SiHI₂ adsorbed on Cl-precovered (9.0 nm⁻²) Si-terminated CoSi₂(111) (1.12 nm² cell) was studied in rev-vdW-DF2 (remark: may include a further rebuilding of the surface), where its shortest bond from adsorbate Si to surface Co equals 2.38 Å, its longest I-Si bond length within the adsorbate equals 2.55 Å and its Si-H bond length within the adsorbate equals 1.50 Å.